r²SCAN gives USSe (space group Pnma, No. 62) a maximum site-projected spin moment of 1.926 μ_B.
SG4 gives Sn2PtS4Se2 (space group C2/m, No. 12) a harmonic average of the effective mass of holes over crystal directions of 0.455 m₀.
HISS predicts that hexagonal strontium nickelate (space group P6_3/mmc, No. 194) has an electron effective mass of 1.27 m₀.
PBEsol gives WMn2Ge (space group P4/mmm) (+2.25% biaxial strain in the (001) plane) a reflectivity R(λ = 589 nm) of 61.20 %, a n(193 nm) of 1.511 and a 193 nm extinction coefficient of 2.852.